Calculations on Li2ZnMnF6 (R3) with r²SCAN yield a shear modulus of 34 GPa and a Young's modulus of 89 GPa.

With r²SCAN, we obtain for CrCoSi2 (P21) a density of 6.14 g/cm³, an energy above competing phases of 91 meV/atom, a cohesive energy of 4.66 eV/atom and a states at Fermi level of 0.42 per eV per atom.

Calculations on orthorhombic HfSi (hafnium monosilicide) (Cmcm, #63) with r²SCAN, intrinsic part, bands filled at 300 K yield a spin Hall conductivity in r2SCAN with the spin along its own flow of 156 ħ/e S/cm and a spin Hall conductivity in r2SCAN of -872 ħ/e S/cm.

With r²SCAN, we obtain for tetragonal GaMg2CuSe4 (I-42m, #121) a bulk modulus of 58 GPa.